Calculated properties

Within DFT-HSE06, TmBO3 (space group C2/c) (remark: 4f levels left out) is found to have a calculated E_g of 7.55 eV.

Within DFT-r2SCAN, NbON (space group Pca21) is found to have a density of 6.49 g/cm^3, an energy above the lowest-energy combination of other phases of 48 meV per atom and a cohesive energy of 6.63 eV atom⁻¹.

Within DFT-r2SCAN, a (01-12) slab of HfNb3C4 (space group P-3m1, #164) is found to have a surface energy γ of 2.38 J/m^2.

Within HSE06+D3, SnONH (space group R3m, #160) is found to have a calculated minimum direct energy gap of 3.58 eV, a density of 5.64 g/cm^3 and an energy above the lowest-energy combination of other phases of 78 meV per atom.

Cs3In5Cl12 (space group Im-3m, #229) was studied in r2SCAN+rVV10, where its cell volume per atom equals 30.6 A^3/atom.

PbTi3O7 (space group P21/m) was studied in DFT-HSE06, where its calculated E_g equals 3.64 eV.

HgTe6 (space group C2, #5) was studied in r2SCAN+rVV10, where its ΔH_f equals -0.04 eV atom⁻¹.

Mo3Tc2Si3 (space group Ibam, #72) was studied in DFT-r2SCAN, where its density equals 8.52 g/cm^3, its energy above the lowest-energy combination of other phases equals 32 meV per atom, its cohesive energy equals 5.82 eV atom⁻¹ and its density of states at the Fermi level equals 0.80 per eV per atom.

Within an optimally tuned hybrid (PBE-based, with a spin-orbit correction), GaAlGeSiAs2 (space group P3m1, #156) is found to have a calculated E_g,dir − E_g,fund (OT hybrid functional) of 0.19 eV.

SrHfTi2O7 (space group I-4m2, #119) (gap: G0W0) was studied in the Bethe-Salpeter equation (on r2SCAN's bands, from G0W0's gap), where its calculated E_opt (lowest bright exciton, QP gap from G0W0) equals 3.79 eV.

Within DFT-PBEsol, LiPdH3 (space group Pm-3m, #221) is found to have a net magnetization of 0.00 μB/atom.

Experiment gives PtO (P42/mmc) a formation enthalpy of -71.18 kJ/mol (298 K). tetragonal PtO was studied in DFT-r2SCAN, where its ΔH_f equals -0.40 eV atom⁻¹.